1. CoSi$_{2}$ (cobalt disilicide) [Fm$\bar{3}$m], Mo impurity, chemical-potential range limited by precipitation of the pure elements or by vacancies forming spontaneously, without other compounds as competing phases: optB86b-vdW on r2SCAN geometries (remark: the same calculation in r2SCAN missed its lab check; this route is in doubt) activation energy for Co-vacancy-mediated diffusion at equilibrium under Co-rich conditions, referenced to the most stable site 6.31 eV, Si-rich equilibrium activation enthalpy of diffusion via V_Co, with its most stable site as the zero of energy 3.30 eV